Calculations on neutral V(In) (next to 4 As) in As3Ga2In2P (space group #156) (simulation box of 32 atoms) with mBEEF yield a calculated gap between filled and empty levels of 0.000 eV.
With GGA-PBEsol, we obtain for P(Se) in In2Se4Zn (space group #111) (1 out of 16) a calculated gap between filled and empty levels of 0.233 eV.